DFT results

Q: What does DFT-PBEsol give for PdSn3 (Pmmn) ((001)-plane biaxial strain: +0.5%)?
A: The energy relative to the unstrained structure is 0.200 meV atom⁻¹ and the mean in-plane stress σ_∥ (positive = tensile) is 0.349 GPa.

Task: estimate the HISS result for Heusler GdAg2In (+6.75% [110]/[001] shear strain).
Answer: calculated bandgap energy 0.00 eV

Q: What does hybrid DFT (HSE06) give for NiSbSn (R-3m)?
A: The electronic density of states near the Fermi level (within about 0.2 eV) is 0.399 states/eV per atom.

Task: estimate the PET-OMat-S (machine-learned potential) result for SnGe12C3 (Pm).
Answer: lowest zone-center optical phonon frequency (negative if imaginary) 30.63 1/cm

Task: estimate the DFT (r2SCAN) result for Ta2TiNb3C6 (P3m1).
Answer: average volume per atom 13.9 A^3/atom

Task: estimate the r²SCAN+rVV10 result for NbSnPtSe6 (R3) (lattice fixed to that of NbSnPtS6).
Answer: electronic density of states near the Fermi level (within about 0.2 eV) 0.466 states/eV per atom

Q: What does DFT (r2SCAN) give for Ta5Se4 (I4/m)?
A: The electronic density of states near the Fermi level (within about 0.2 eV) is 0.472 states/eV per atom, the isotropic shear modulus μ (Hill approximation) is 58.51 GPa, the isotropic Young's modulus in the Voigt–Reuss–Hill (VRH) scheme is 154.4 GPa, the C11 is 192.0 GPa, the C12 is 127.2 GPa and the C13 is 99.80 GPa.

Task: estimate the WC result for Co4Al3Ge (Pmmm) (under uniaxial strain of -2% in the [001] direction).
Answer: average volume per atom 11.4 A^3/atom

Q: What does vdW-DF-C09 give for MgTi3Ir4 (R-3m) (remark: doubtful: it includes the strain energy of another functional's geometry)?
A: The E_f is -0.80 eV/atom.

Q: What does HSE12 give for Al3GaO4 (C2) (+2% biaxial strain in (001), no Poisson relaxation)?
A: The calculated minimum direct band gap is 4.082 eV and the median energy of optical transitions is 8.451 eV.

Q: What does WC give for Ga3Al2N4P (R3m) (remark: doubtful: it includes the strain energy of another functional's geometry)?
A: The E_f is -0.83 eV/atom.

Q: What does PET-OMAD-S (machine-learned potential) give for Au2AgCu2In2 (C2/m)?
A: The isotropic shear modulus μ (Hill approximation) is 20.84 GPa, the isotropic Young's modulus in the Voigt–Reuss–Hill (VRH) scheme is 58.23 GPa, the polycrystalline Poisson's ratio ν (Hill average) is 0.397, the longitudinal sound velocity v_l (polycrystalline) is 3.158 km/s, the polycrystalline transverse sound velocity is 1.304 km/s and the Debye temperature derived from elastic moduli is 172.1 K.

Task: estimate the hybrid DFT (HSE06) result for InGaAs2 (R-3m) ((11-20)-plane biaxial strain: +0.75%).
Answer: electronic density of states near the Fermi level (within about 0.2 eV) 0.461 states/eV per atom and average electron speed at the Fermi level 8.508 10⁵ m/s

Q: What does DFT (r2SCAN) give for KIn3As2Se2 (P-4m2)?
A: The lowest zone-center optical phonon frequency (negative if imaginary) is 26.64 1/cm.

Task: estimate the PET-OMat-S (machine-learned potential) result for Co3NiCu2 (P4mm).
Answer: isotropic shear modulus μ (Hill approximation) 75.17 GPa, isotropic Young's modulus in the Voigt–Reuss–Hill (VRH) scheme 196.5 GPa, C11 304.8 GPa, C12 70.61 GPa, C13 138.4 GPa and C33 223.3 GPa

Q: What does hybrid DFT (HSE06) give for In4Sn4SbAs3 (P-43m) (remark: doubtful: it includes the strain energy of another functional's geometry)?
A: The E_f is 0.26 eV/atom.

Task: estimate the DFT (LDA) result for K3Cl2Br (P-3m1).
Answer: electron effective mass 0.39 m_0

Q: What does HISS give for Y4AsSb2Se (Imma) (Imma order with 46% unlike pairs)?
A: The calculated bandgap energy is 0.00 eV.

Q: What does DFT (r2SCAN) give for Fe8Co4GaGe3 (P-43m)?
A: The magnetic moment is 1.52 μB per atom.

Q: What does hybrid DFT (HSE06) give for TiTaO4 (Cmc21)?
A: The magnetic moment is 0.17 μB per atom.

Q: What does hybrid DFT (HSE06) give for MgSn4N5 (Immm)?
A: The electronic density of states near the Fermi level (within about 0.2 eV) is 0.130 states/eV per atom.

Task: estimate the SevenNet-l3i5 (machine-learned potential) result for Ca3Ta2O3Te4 (P63) (remark: without LO-TO splitting).
Answer: top zone-centre optical mode 711 1/cm

Q: What does revM06 give for Al3BNP3 (Cm) ((010)-plane biaxial strain: -2%)?
A: The calculated bandgap energy is 2.45 eV.

Q: What does DFT (r2SCAN) give for SrN6 (P21/m)?
A: The lowest photon energy hν with α ≥ 10 μm⁻¹ is 4.769 eV, the optical reflectance for 589 nm light is 11.69 %, the n(589 nm) is 2.039, the extinction coefficient k at 589 nm is 0.000, the n(193 nm) is 1.075 and the extinction coefficient k at 193 nm is 2.536.

Task: estimate the MACE-MPA-0 (machine-learned potential) result for beta-YDS (C2/m).
Answer: E_f -3.40 eV/atom

Task: estimate the DFT-PBEsol result for YCo3Ni2 (P6/mmm) (moments aligned ↑↑↓).
Answer: mean NN distance 2.459 angstrom

Q: What does hybrid DFT (HSE06) give for Pt2Se3 (Cmcm) (remark: doubtful: it includes the strain energy of another functional's geometry)?
A: The E_f is -0.36 eV/atom.

Q: What does vdW-DF2 give for Ag2MgI4 (Cmmm)?
A: The bulk modulus is 28 GPa.

Q: What does DFT (r2SCAN) give for Cs2YScTe4 (P-3m1)?
A: The harmonic average of the effective mass of holes over crystal directions is 0.424 m_0, the isotropic shear modulus μ (Hill approximation) is 17.62 GPa, the isotropic Young's modulus in the Voigt–Reuss–Hill (VRH) scheme is 44.19 GPa, the C11 is 50.48 GPa and the C12 is 18.73 GPa.

Task: estimate the DFT (r2SCAN) result for CaSiSe3 (Pm-3m).
Answer: E_f -0.67 eV/atom

Q: What does MGGAC give for NiTi2S4 (C2/m)?
A: The electronic density of states near the Fermi level (within about 0.4 eV) is 0.421 states/eV per atom.

Task: estimate the MACE-MPA-0 (machine-learned potential) result for W3Co3Al2 (R32).
Answer: bulk modulus 233 GPa